sodium indium phosphide (NaInP) (P-1, No. 2) by GGA-PBEsol -> bulk modulus 34 GPa
hafnium zirconium aluminum arsenide (HfZr₅AlAs₂) (Amm2, No. 38) by r²SCAN -> bulk modulus 125 GPa